{"compound": "a-GaZnO (Ga:Zn = 1:2)", "system": "O atom (bonded to 3 Zn; 3.54 Å from the defect) at an O vacancy holding one H (charge +1; as H on metal; the missing O was bonded to 1 Ga and 2 Zn; nearest metals Ga at 1.8 Å, Zn at 1.9 Å, Zn at 2.4 Å, Zn at 3.3 Å and Zn at 3.4 Å)", "method": "HSE06 on r2SCAN geometries", "remark": "such values missed their lab check; a learned potential made the glass", "¹⁷O NMR quadrupolar coupling parameter C_Q [MHz]": 4.72}